Calculated properties

| Crystal | Symmetry | Theory | Δ_SO (r2SCAN+SOC) [eV] | VB-edge spin splitting Δ_v from r2SCAN [meV] | Rashba parameter at the VBM (r2SCAN) [eV Å] | Spin splitting at the bottom of the conduction band with the r2SCAN meta-GGA [meV] | α_R (CBM, r2SCAN) [eV Å] |
|---|---|---|---|---|---|---|---|
| orthorhombic Cd2 Te3 Zn1 | Imm2, orthorhombic | r²SCAN with spin-orbit coupling | 0.841 | 0.000 | 0.04 | 0.000 | 0.05 |